- BN in F4̄3m, #216, C–vacancy complex (C_{B}–V_{N}), energetically preferred configuration in each charge state: r²SCAN (remark: the pair may not be bound; not checked against measurements) charge-state transition level (+2/+1) referenced to the VBM 1.97 eV, rate of change with pressure of E_T − E_V for the (+2/+1) level -9 meV/GPa, shift per unit pressure of the (+2/+1) trap depth measured from the conduction band edge, E_C − E_T 12 meV/GPa
- zinc blende Ge₀.₅Si₀.₅ in F4̄3m, #216, substitutional Ca impurity at the Si site (Ca_{Si}): HSE06 (remark: not converged with the cell's size; a charge may not be stable) charge-state transition level (0/-1) referenced to the VBM 0.47 eV, charge-state transition level (0/-1) under the CBM 0.62 eV
- 4H-SiC in P63mc, Mn on Si's site, in its lowest form at each charge: HSE06 (remark: its two charges lie on unlike sites or axes; not checked against measurements) charge-state transition level (0/-1) referenced to the VBM 1.64 eV, rate of change with pressure of E_T − E_V for the (0/-1) level 13 meV/GPa, shift per unit pressure of the (0/-1) trap depth measured from the conduction band edge, E_C − E_T -10 meV/GPa
- m-O₂Zr, H interstitial (Hᵢ): HSE06 (remark: a lower state may be missing; the host's gap may be too narrow) charge-state transition level (+1/-1) referenced to the VBM 4.05 eV, charge-state transition level (+1/-1) under the CBM 1.22 eV
- m-HfO₂, Nb–vacancy complex (Nb_{Hf}–V_{O}), at the O site with 3 Hf neighbors (average distance 2.08 Å), spin moment 1 μB in the +2 charge state and 0 μB in the +1 charge state: HISS (remark: this method missed its lab check) charge-state transition level (+2/+1) referenced to the VBM 4.21 eV, charge-state transition level (+2/+1) under the CBM 2.36 eV
- rock salt MgO, substitutional Tc impurity at the Mg site (Tc_{Mg}), energetically preferred configuration in each charge state: r²SCAN (remark: not checked against measurements) charge-state transition level (+1/0) referenced to the VBM 3.42 eV, rate of change with pressure of E_T − E_V for the (+1/0) level -1 meV/GPa, shift per unit pressure of the (+1/0) trap depth measured from the conduction band edge, E_C − E_T 62 meV/GPa
- α-N₄Si₃ in P31c, #159, substitutional Rh impurity at the Si site (Rh_{Si}), at the 6c position, 4 × N at ⟨d⟩ = 1.74 Å: G₀W₀@r2SCAN + r2SCAN relaxation energies (remark: less sure for a partly filled d or f shell; an unsure finite-size correction; the carriers may be the host's own; a charge may not be stable; the host's gap may be too narrow; not converged with the cell's size; not checked against measurements) charge-state transition level (-4/-5) referenced to the VBM 6.17 eV
- diamond cubic Si in Fd-3m, S on Si's site next to interstitial N, net spin 0 μB at charge +1 and 1 μB at charge 0: HSE06 (remark: depends on the cell's size) charge-state transition level (+1/0) referenced to the VBM 1.11 eV, charge-state transition level (+1/0) under the CBM 0.03 eV
- wurtzite GaN in P6₃mc, #186, substitutional Co impurity at the Ga site (Co_{Ga}), energetically preferred configuration in each charge state: DD-r2SCAN (remark: not checked against measurements) charge-state transition level (0/-1) referenced to the VBM 1.73 eV, rate of change with pressure of E_T − E_V for the (0/-1) level 13 meV/GPa, shift per unit pressure of the (0/-1) trap depth measured from the conduction band edge, E_C − E_T 25 meV/GPa
- Co substituting for Se in free-standing monolayer 2H-MoSe₂: r2SCAN+rVV10 with spin–orbit coupling (remark: such values missed their lab check) charge-state transition level (+1/0) referenced to the VBM 0.22 eV, charge-state transition level (+1/0) under the CBM 1.24 eV, (+1/0) charge transition level relative to the vacuum level -5.26 eV, charge-state transition level (0/-1) referenced to the VBM 1.34 eV, charge-state transition level (0/-1) under the CBM 0.12 eV, (0/-1) charge transition level relative to the vacuum level -4.14 eV
- anatase TiO2 in I41/amd, interstitial Mg: HSE06 + a hydrogenic model with r2SCAN's band mass (remark: a lower state may be missing; the host's gap is unsure; this method missed its lab check) charge-state transition level (+2/+1) referenced to the VBM 3.67 eV, charge-state transition level (+2/+1) under the CBM 0.02 eV, charge-state transition level (+1/0) referenced to the VBM 3.68 eV, charge-state transition level (+1/0) under the CBM 0.00 eV
- α-quartz O₂Si in P3₂21, #154, Si self-interstitial (Siᵢ), overall spin moment 0 μB when the defect charge is +2, 1 μB when it is +1, metastable arrangement when it is +1: HSE06 charge-state transition level (+2/+1) referenced to the VBM 4.86 eV, charge-state transition level (+2/+1) under the CBM 2.97 eV
- Ge substituting for S in free-standing monolayer 2H-MoS₂: dielectric-dependent range-separated hybrid r2SCAN (remark: such values missed their lab check) charge-state transition level (+1/0) referenced to the VBM 0.48 eV, charge-state transition level (+1/0) under the CBM 2.28 eV, (+1/0) charge transition level relative to the vacuum level -6.18 eV, charge-state transition level (0/-1) referenced to the VBM 1.63 eV, charge-state transition level (0/-1) under the CBM 1.12 eV, (0/-1) charge transition level relative to the vacuum level -5.03 eV
- interstitial Ga inside the layer of free-standing monolayer GaTe: dielectric-dependent range-separated hybrid r2SCAN (remark: such values missed their lab check) charge-state transition level (+1/-1) referenced to the VBM 1.73 eV, charge-state transition level (+1/-1) under the CBM 1.10 eV, (+1/-1) charge transition level relative to the vacuum level -4.35 eV
- α-AlF₃, substitutional Fe impurity at the Al site (Fe_{Al}): r2SCAN with HSE06 band edges (remark: less sure for a partly filled d or f shell; the carriers may be the host's own; a charge may not be stable; the host's gap may be too narrow; this method missed its lab check) charge-state transition level (+2/+1) referenced to the VBM 0.72 eV, charge-state transition level (+2/+1) under the CBM 9.79 eV, charge-state transition level (+1/0) referenced to the VBM 1.59 eV, charge-state transition level (+1/0) under the CBM 8.92 eV
- O_Te/V_Te complex (vacancy on the opposite side of the layer) in free-standing monolayer 2H-MoTe₂: r2SCAN+rVV10 (remark: such values missed their lab check) charge-state transition level (0/-1) referenced to the VBM 1.07 eV, charge-state transition level (0/-1) under the CBM 0.10 eV, (0/-1) charge transition level relative to the vacuum level -4.01 eV